a free-standing (011) film of 3 cation layers cut from polar orthorhombic (Pmn21) HfO2 (indexed on a 3.4 × 5.1 × 3.8 Å cell, bare, faces named by its polarization as cut) was studied in HSE06 on r2SCAN+rVV10 geometries (remark: not checked against measurements; the film left that phase as it relaxed, and what it became depends on the search; the k-mesh can miss a band edge), where its ionization energy at the positive polar face equals 7.53 eV, its E_vac − E_VBM at the negative polar surface equals 7.53 eV, its electron affinity (positive polarization face) equals 1.94 eV, its EA (negative polar face) equals 1.94 eV and its calculated Eg (counting any surface states) equals 5.59 eV.
an unsupported 6-cation-layer ZrO2 (010) slab cleaved from the monoclinic P21/c phase (added O coverage of 1 per 27 Å² on each face, bound as peroxide) was studied in r2SCAN+rVV10 (remark: the same calculation in HSE06 missed its lab check; the k-mesh can miss a band edge), where its IP (bulk VBM, average of both sides) equals 8.10 eV.